tetragonal LaCuOS [P4/nmm], (1 0 0) face
functional: r2SCAN+rVV10
γ_surf: 1.04 J m⁻²